Simulation summary

| compound | symmetry | method | result |
|---|---|---|---|
| MnCr₂VTe₆ (manganese chromium vanadium telluride) | No. 146 | r2SCAN+rVV10 | net magnetic moment 1.21 μB per atom |
| Zr₂GaN (zirconium gallium nitride) | No. 194 | r2SCAN meta-GGA | volume 16.1 Å³ per atom |
| Cr₂C (chromium carbide) | No. 166 | r2SCAN meta-GGA | formation energy 0.07 eV per atom |
| TlBiMn₂O₆ (thallium bismuth manganese oxide) | No. 146 | r2SCAN+U shifted to the HSE06 gap | refractive index at 589 nm (across c) 1.57; refractive index at 589 nm (along c) 1.34 |
| intermetallic NbV₆W₂ | No. 2 | r2SCAN meta-GGA | sizes of spin moments (with spin-orbit coupling, V) 0.71 μB |
| Mn₂CoB₂ (manganese cobalt boride) | No. 65 | r2SCAN meta-GGA | elastic constant (C44) 168 GPa; elastic constant (C55) 200 GPa; elastic constant (C66) 174 GPa |
| intermetallic La₃Mg₃Pt₂Au | No. 189 | r2SCAN meta-GGA | electrons per atom (filled shells, Au 5d) 9.7; band centre from the Fermi level (filled shells, Au 5d) -5.15 eV |
| ScCo₃Ge₂ (scandium cobalt germanide) | No. 191 | r2SCAN meta-GGA | formation energy -0.29 eV per atom |
| CsK₂PuCl₆ (cesium potassium plutonium chloride) | No. 146 | r2SCAN+rVV10 | net magnetic moment 0.50 μB per atom |
| intermetallic YPd₆Sn₄ | No. 187 | r2SCAN meta-GGA | unscreened plasma energy of free electrons 3.37 eV; least unscreened plasma energy over polarisations 3.23 eV; lowest plasmon 13.24 eV; sunlight absorbed by an opaque piece 42 %; daylight through a 10 nm film 25 %; width of hyperbolic range 0.00 eV |
| intermetallic TaPd₆Au₅ | No. 65 | r2SCAN meta-GGA | calculated band gap with spin-orbit coupling 0.00 eV |
| intermetallic LaPd₇Cu₅ | No. 44 | r2SCAN meta-GGA | states at the Fermi level per eV per atom of its element (La 5d) 0.30; states at the Fermi level per eV per atom of its element (La 4f) 0.023; states at the Fermi level per eV per atom of its element (Pd 4d) 0.21; states at the Fermi level per eV per atom of its element (Cu 3d) 0.087 |